an unsupported (101) nanosheet comprising 8 cationic layers of t-ZrO₂ (P42/nmc) (each surface loses 4 O per 45 Å² cell and gains 2 F per O lost, hkl referred to a 3.6 × 3.6 × 5.2 Å cell) was studied in r²SCAN on r²SCAN+rVV10 geometries (remark: not checked against measurements; it may have no barrier to the lower form; only metastable), where its magnitude of the vacuum potential step across the slab equals 0.85 eV.

Within HISS, an O vacancy near the interface of amorphous Al2O3 on monolayer WSe2 (1.7 Å into the amorphous Al2O3 from interface 1, at a site bonded to 3 Al) (remark: one site in one model; a metastable level in HSE06; not converged with the cell's size; a lower structure may be missing; the same calculation in HSE06 missed its lab check) is found to have a trap level E_t(+2/+1) measured from E_V of the WSe₂ monolayer of 0.52 eV.

Within r²SCAN with HSE06 band edges, silver in an interstitial position in alpha-gallium oxide (best-case growth conditions for incorporation, μ_Ag = 0 eV with the elemental standard state as zero) (remark: a lower state may be missing; an unsure finite-size correction; not checked against measurements) is found to have a defect formation energy of the +4 charge state for E_F at the valence band edge of -1.21 eV and a defect formation energy of the +3 charge state for E_F at the valence band edge of -0.54 eV.

The etch step (*O)3SiCl + HF(g) + NH3(g) → (*O)2SiClF + *OH + NH3(g) (HF breaking the Si-O back bond, with NH3 as the proton's relay) on α-cristobalite SiO2(101) with 4.9 Cl per nm² (1.63 nm² cell) was studied in RPBE//r²SCAN+rVV10 (remark: r2SCAN+rVV10 missed its lab check on barriers; a better way to the gas may need less), where its overall E_a (max. rise from any state to a later one, incl. desorption) equals 1.03 eV.